Si(100)(2×1) with 0.5 ML OH and 0.5 ML H paired on each dimer, with OH confined to one side of the row, B atom (bonded to 3 F, and to O of the surface) of intact adsorbed BF3, adsorbed at a surface density of 0.85 × 10¹⁴ per cm² / r2SCAN ΔSCF on r2SCAN+rVV10 geometries (remark: not checked against measurements) / B 1s core-level shift with respect to B bound to 3 F atoms in gaseous BF$_{3}$: -3.83 eV / initial-state contribution to the B 1s core-level shift relative to B bonded to 3 F in gas-phase BF$_{3}$: -1.26 eV / screening contribution to the B 1s binding energy shift with respect to B bound to 3 F atoms in gaseous BF$_{3}$: -2.57 eV
adsorbate-free Ir(111), B atom (in BCl2; bonded to 2 Cl, and to Ir of the surface) of reacted BCl3 (split into BCl2 (on Ir) and Cl (on Ir)), adsorbed at a surface density of 0.98 × 10¹⁴ per cm² / RPBE ΔSCF on r2SCAN+rVV10 geometries (remark: not checked against measurements; other products may be lower) / XPS chemical shift of B 1s vs. B bonded to 3 Cl in BCl$_{3}$(g) (adsorbate-free surface work function added): -3.90 eV